Simulation summary

r2SCAN+rVV10 predicts that TlY2CuSe4 in Cmcm has a Tl 6s orbital occupancy per atom of 1.9, a VBM-referenced center of mass of the occupied Tl 6s partial DOS of -4.64 eV, a Tl 6p orbital occupancy per atom of 0.9, an Y 4d orbital occupancy per atom of 1.8, a Cu 3d orbital occupancy per atom of 9.7 and a VBM-referenced center of mass of the occupied Cu 3d partial DOS of -2.05 eV.
r²SCAN predicts that K4Nb2Si8O23 in P-1 has a bulk elastic modulus of 52 GPa.
r²SCAN predicts that BaAgInSn2 in I4mm has a partial DOS of Ba 5d states at EF per eV and Ba atom of 0.28, a partial DOS of Ag 4d states at EF per eV and Ag atom of 0.060, a partial DOS of In 5s states at EF per eV and In atom of 0.045, a partial DOS of In 5p states at EF per eV and In atom of 0.28, a partial DOS of Sn 5s states at EF per eV and Sn atom of 0.066 and a partial DOS of Sn 5p states at EF per eV and Sn atom of 0.47.
r2SCAN+rVV10 shifted to the HSE06 gap gives C17H16O3 in P2_1 a threshold energy for direct absorption of 1 per micrometer of 3.15 eV, a calculated E_onset − Eg of 0.06 eV, a threshold energy for direct absorption of 10 per micrometer of 3.16 eV, an α_direct at λ = 589 nm of 0.00 per μm and a limiting efficiency of a 0.5-micrometre-thick solar cell based on the direct absorption spectrum of 3.1 %.